Simulation summary

Lu-Zr compound LuZr3 (P4/mmm) / r2SCAN-L / density of states within about 0.2 eV of the Fermi level: 1.452 states/eV per atom / mean Fermi velocity: 2.530 10⁵ m/s
InAl4As4Sb (Imm2) / evGW0@r2SCAN / calculated band gap: 1.8 eV
Ge4O2SBr2 (C2/m) / PBEsol / volume: 20 Å³/atom
Cu2HgGeTeS2Se (Cm) / PET-MAD-S 1.6 (machine-learned potential) / bulk modulus: 59 GPa
cesium iridium sulfide CsIrS2 (P-3m1) / PBEsol / static permittivity: 12
Mg6GeO8 (Fm-3m), -4.5% biaxial strain in the (001) plane / PET-OMAD-S (machine-learned potential) / mean lattice thermal conductivity at 300 K: 16.97 W/(m K) / lattice thermal conductivity across the c axis at 300 K: 19.10 W/(m K) / lattice thermal conductivity along the c axis at 300 K: 12.71 W/(m K) / mean lattice thermal conductivity at 300 K with a single isotope of each element: 17.51 W/(m K)
Hg2Zn4S3Se3 (P3m1), under uniaxial strain of +1% in the [0001] direction / GLLB-SC / calculated band gap: 1.2 eV
KPN2 (Fd-3m), using the RbPN2 cell parameters / MN12-SX / calculated smallest direct gap: 3.631 eV
Cs2CoClF5 (I4mm) / PBEsol (remark: doubtful) / bulk modulus: 14 GPa
TaNbInC (P-6m2) / PBEsol / calculated band gap: 0.0 eV
Mo-Pt-Ag compound Mo2Pt3Ag3 (Amm2) / r²SCAN / calculated band gap: 0.0 eV
barium magnesium telluride BaMgTe2 (P4/mmm) / WC / volume: 36 Å³/atom
LaNbSe4 (I41/a) / PBEsol (remark: doubtful) / mean electronic relative permittivity: 11.55 / long-wavelength refractive index (mean over directions): 3.399
strontium zinc silicide Sr2ZnSi (Amm2) / HSEsol / transverse speed of sound in a polycrystal: 2.512 km/s / elastic Debye temperature: 268.6 K
Hf-V-Pt compound Hf2V3Pt (R-3m) / r²SCAN / energy of formation: -0.5 eV/atom
cobalt indium germanide Co2In2Ge (P-3m1) / HSE06 / volume: 16 Å³/atom